Computed values

Within r2SCAN+SOC, neutral Zn on the Hg site (site 1 of 2) in HgZn2S3 in R3 (24-atom simulation cell) is found to have a calculated maximum gap around the Fermi energy of 1.542 eV and a calculated HOMO-LUMO gap of 1.542 eV. Within PBEsol+DMFT, Hf6PdAs2 in P31m is found to have a largest screened d-shell local moment in the paramagnetic phase of 0.000 μB and a largest equal-time local magnetic moment of any d shell of 0.898 μB. Br substituting for Se in a sheet of ScSbSeTe2 (1 in 4) was studied in r2SCAN+rVV10, where its calculated maximum gap around the Fermi energy equals 1.134 eV and its calculated HOMO-LUMO gap equals 0.000 eV. NiSnBi in R-3m was studied in GGA-PBEsol (remark: without LO-TO splitting), where its highest Γ-point phonon frequency equals 205 cm^-1. Within r2SCAN meta-GGA, Ba8S7O in P-3m1 is found to have an energy relative to the composition-weighted average of BaO and BaS in their P63/mmc forms of 57.58 meV per atom. Within r2SCAN+SOC, the (0001) face of Sr3RhN3 in P63/m (10.5 Å thick film) is found to have a specific surface energy of 0.76 J m-2. The (100) surface of ZrIrP in Pnma (6.5 Å film) was studied in r2SCAN+SOC, where its IP equals 4.54 eV. The (10-10) face of ScAg2InO4 in P-3m1 (8.4 Å thick film) was studied in GGA-PBEsol, where its EA equals 4.63 eV. Ga2Al6As6BiSb in Cm was studied in GGA-PBEsol, where its V/N equals 24.7 A^3/atom. Within GGA-PBEsol, Cl substituting for Te (next to 1 Ti and 2 Zr) in a sheet of Zr3TiTe8 (1 in 24) is found to have an E_vac − E_F of 4.83 eV. V5P3 in P63/mcm was studied in N12, where its average DOS within approximately ±0.4 eV of the Fermi level equals 0.957 states/eV per atom. Within MACE-MPA-0 (machine-learned potential), TaMoRuCo2Rh3 in Pm is found to have a B_0 of 274 GPa. When CaF2 (Fm-3m) is measured, the ionisation energy is 11.96 eV (printed as work function, counted from valence band top). The (3 1 1) face of alpha-calcium fluoride (11.4 Å thick film) was studied in r2SCAN meta-GGA, where its IP equals 7.62 eV. A neutral missing Se atom (6-fold site) in Sc6ZrSe8 in I4/mmm (relative to the pure elements, supercell of 30 atoms) was studied in r2SCAN meta-GGA (remark: doubtful), where its E_form equals 4.06 eV. Within r2SCAN+SOC, Cs2PdS2 in Immm is found to have an enthalpy of formation of -1.08 eV atom⁻¹. A Bi-on-Te substitution in RbK2TeH in P4/mmm (1 out of 8) was studied in r2SCAN meta-GGA, where its net spin magnetisation per cell equals 1 μB. The (11-20) surface of YAuSi in P63mc (4.3 Å film) was studied in HSE06 hybrid DFT (remark: doubtful: it includes the strain energy of another functional's geometry), where its specific surface energy equals 1.34 J m-2. CaPt3Si in I4mm was studied in HSE06 hybrid DFT (remark: without LO-TO splitting), where its highest Γ-point phonon frequency equals 476 cm^-1. Within GGA-PBEsol, CsHg2GaSe4 in I222 is found to have an average electron effective mass of 0.24 m_e. The (1 0 1) face of NbV4Mn5 in P4/mmm (11.3 Å thick film) was studied in GGA-PBEsol, where its average DOS within approximately ±0.2 eV of the Fermi level equals 0.815 states/eV per atom. A neutral native Hf interstitial in HfZr2 in P6/mmm (36-atom simulation cell) was studied in N12, where its average DOS within approximately ±0.4 eV of the Fermi level equals 0.971 states/eV per atom. The (1 1 0) face of CoNiAs in F-43m (7.6 Å thick film) was studied in GGA-PBEsol, where its average DOS within approximately ±0.2 eV of the Fermi level equals 0.876 states/eV per atom. Within GGA-PBEsol, LaY4GaSe4 in Cm is found to have a La–neighbour distance averaged over the 6 closest atoms of 2.950 Å and an Y–neighbour distance averaged over the 6 closest atoms of 2.889 Å. A neutral Mg interstitial in Mg5Y3 in Cmmm (32-atom cell) was studied in BEEF-vdW, where its average DOS within approximately ±0.4 eV of the Fermi level equals 0.806 states/eV per atom.